Calculated properties

Within r²SCAN, the Hf-V-Al compound HfV2Al4 (No. 139) is found to have a first-neighbor distance r(Al–Al) of 2.58 Å, a first-neighbor distance r(V–V) of 2.58 Å and a shortest Hf–Al bond length of 2.81 Å.

Within r²SCAN, Yb3B5O12 (No. 53) is found to have a shortest B–O bond length of 1.40 Å and a shortest Yb–O bond length of 2.16 Å.

the Mg-Rh-Ir compound Mg6RhIr2 (No. 164) was studied in r²SCAN, where its shortest Mg–Rh bond length equals 2.51 Å and its shortest Mg–Ir bond length equals 2.63 Å.

Within r2SCAN+rVV10, the Cd-Sn-Bi compound CdSnBi2 (No. 122) is found to have a shortest Cd–Bi bond length of 2.88 Å and a shortest Sn–Bi bond length of 2.92 Å.

Within r²SCAN, the Ti-W compound TiW (No. 59) is found to have a shortest Ti–W bond length of 2.67 Å and a first-neighbor distance r(W–W) of 2.68 Å.

the Th-Cd compound Th6Cd7 (No. 55) was studied in r²SCAN, where its first-neighbor distance r(Cd–Cd) equals 2.95 Å, its first-neighbor distance r(Th–Th) equals 3.13 Å and its shortest Th–Cd bond length equals 3.33 Å.

the Sr-Ti-Pt compound SrTiPt (No. 129) was studied in r²SCAN, where its shortest Ti–Pt bond length equals 2.57 Å and its shortest Sr–Ti bond length equals 3.43 Å.

Within r²SCAN, the Hf-Zr-Ir compound HfZr2Ir (No. 121) is found to have a shortest Zr–Ir bond length of 2.74 Å and a shortest Hf–Ir bond length of 2.76 Å.

the barium calcium magnesium fluoride Ba2CaMg3F12 (No. 166) was studied in r²SCAN, where its shortest Mg–F bond length equals 1.94 Å, its shortest Ca–F bond length equals 2.43 Å and its shortest Ba–F bond length equals 2.53 Å.

Within r²SCAN, the Ca-Ga compound CaGa4 (No. 139) is found to have a first-neighbor distance r(Ga–Ga) of 2.44 Å and a shortest Ca–Ga bond length of 3.29 Å.

the cesium rubidium sodium fluoride CsRbNaF3 (No. 11) was studied in r²SCAN, where its shortest Na–F bond length equals 2.26 Å, its shortest Rb–F bond length equals 2.78 Å and its shortest Cs–F bond length equals 2.95 Å.

Within r2SCAN+U, Mg2VO2(BO3) (No. 55) is found to have a shortest B–O bond length of 1.38 Å, a shortest V–O bond length of 1.96 Å and a shortest Mg–O bond length of 1.97 Å.